Calculated properties

[r2SCAN+U] MgVF5 [P21/c]: Curie temp. = 1.3 K, T_MF = 1.7 K, θ_CW = 1.7 K, bandwidth of the spin-wave dispersion = 0.74 meV, spin-wave stiffness constant D = 1.5 meV Å², exchange stiffness coefficient = 0.01 pJ/m
[r2SCAN+rVV10] C13H14O3 [P-1]: band gap pressure coefficient = -77.7 meV/GPa, theoretical bandgap volume deformation potential α_V = 0.92 eV, theoretical dE_g^dir/d ln V = 0.79 eV, inverse volume compressibility = 11.8 GPa